r2SCAN+U predicts that tetragonal MnMgK₂F₆ (P4/mmm, No. 123) has a ρ of 3.30 g cm⁻³ and a formation energy with respect to competing phases of 5 meV per atom. r2SCAN+U predicts that rhombohedral Tc₂CoCaO₆ (R3, No. 146) has a largest atomic magnetic moment of 2.59 Bohr magnetons, a μ_0M_s of 0.31 T and a magnetic energy difference ΔE = E_other − E_FM (lowest-energy other order) of -171 meV per magnetic atom. DFT (r2SCAN) gives stannite-type SnMnCu₂Se₄ a bulk modulus B of 61 GPa. DFT (r2SCAN) predicts that CaPbSiO5 (P-1) has a ρ of 5.64 g cm⁻³, a formation energy with respect to competing phases of 19 meV per atom and a cohesive energy per atom of 5.36 eV atom⁻¹.